First-principles data

formula, space group, case, method, remark, result
the aqueous oxidation of the Si-H bond of SiH(GeH3)2-H (a cluster model of SiGe) by peracetic acid, -, "3 further explicit waters, etchant at 1 mol/L, one-step oxidation", PBE0-D3(BJ)/SMD//B3LYP-D4, this method missed its lab check; another saddle is lower in this method, log10(k_Eyring/s⁻¹) per bond at 25 °C with 1 mol/L etchant -8.4
Cu2Al3, P-3m1, "free-standing 1.09 nm diameter [0001] nanowire, 32 atoms per repeat, as Al19Cu13, 300 K, current along the wire", RPBE on rescaled r2SCAN geometries, not checked against measurements, ballistic conductance 7.34 G₀; ballistic electrical conductance divided by cross-section area 0.588 ×10¹⁵ S/m²; (G_bal/A)/(G_bal/A)_bulk 0.958; σ/σ_bulk in the constant relaxation time approximation with τ = τ_bulk 0.598